Simulation summary

formula; space group; system; theory; root-mean-square displacement of Zn along one axis at 298 K by PBEsol [Å]
Ir1 Zn2; No. 63; element: Zn; PBEsol, harmonic; 0.078